Calculated properties

We ran DFT-r2SCAN on TaNiAl (space group Amm2) and found that its Ta 5d PDOS per atom integrated over occupied states is 4.1, its occupied Ta 5d band center relative to the Fermi level is -2.17 eV, its Ni 3d PDOS per atom integrated over occupied states is 8.8, its occupied Ni 3d band center relative to the Fermi level is -2.42 eV, its Al 3p PDOS per atom integrated over occupied states is 2.5 and its occupied Al 3p band center relative to the Fermi level is -3.74 eV. We ran DFT-r2SCAN on Sr3Mg2In4 (space group C2/m) and found that its In 5s PDOS per atom integrated over occupied states is 1.5, its occupied In 5s band center relative to the Fermi level is -5.41 eV, its In 5p PDOS per atom integrated over occupied states is 3.0 and its occupied In 5p band center relative to the Fermi level is -1.53 eV. We ran DFT-r2SCAN on Nb2Ir2GeSi (space group Pm) and found that its Ge 4p PDOS per atom integrated over occupied states is 3.0, its DOS-weighted average of E − E_VBM over occupied Ge 4p states is -3.07 eV, its Si 3p PDOS per atom integrated over occupied states is 3.0 and its DOS-weighted average of E − E_VBM over occupied Si 3p states is -3.08 eV. We ran DFT-r2SCAN on Mn2Pd4AlSn (space group R-3m) and found that its Sn 5s PDOS per atom integrated over occupied states is 1.4, its occupied Sn 5s band center relative to the Fermi level is -8.34 eV, its Sn 5p PDOS per atom integrated over occupied states is 3.1 and its occupied Sn 5p band center relative to the Fermi level is -3.77 eV. When HoTi2Ga4 (space group I4/mmm) is calculated with DFT-r2SCAN, the Ho 5d PDOS per atom integrated over occupied states is 2.2, the occupied Ho 5d band center relative to the Fermi level is -2.33 eV, the Ti 3d PDOS per atom integrated over occupied states is 2.9, the occupied Ti 3d band center relative to the Fermi level is -1.51 eV, the Ga 4s PDOS per atom integrated over occupied states is 1.1 and the occupied Ga 4s band center relative to the Fermi level is -6.80 eV. We ran r2SCAN+rVV10 on C6H3F3 (space group C2/c) and found that its C 2p PDOS per atom integrated over occupied states is 2.6, its DOS-weighted average of E − E_VBM over occupied C 2p states is -4.75 eV, its H 1s PDOS per atom integrated over occupied states is 0.7, its DOS-weighted average of E − E_VBM over occupied H 1s states is -5.43 eV, its F 2p PDOS per atom integrated over occupied states is 5.3 and its DOS-weighted average of E − E_VBM over occupied F 2p states is -5.80 eV. When C12H14ClN5O4 (space group P-1) is calculated with r2SCAN+rVV10, the C 2p PDOS per atom integrated over occupied states is 2.4, the DOS-weighted average of E − E_VBM over occupied C 2p states is -6.11 eV, the H 1s PDOS per atom integrated over occupied states is 0.6, the DOS-weighted average of E − E_VBM over occupied H 1s states is -6.13 eV, the O 2p PDOS per atom integrated over occupied states is 4.3 and the DOS-weighted average of E − E_VBM over occupied O 2p states is -4.87 eV. We ran r2SCAN+U on Na2Li2NiTeO6 (space group C2) and found that its O 2p PDOS per atom integrated over occupied states is 5.2 and its DOS-weighted average of E − E_VBM over occupied O 2p states is -2.44 eV.